First-principles data

tetragonal Sr2TiSnO6 [P4/mmm] / WC (remark: doubtful: it includes the strain energy of another functional's geometry) / energy of formation -2.76 eV/atom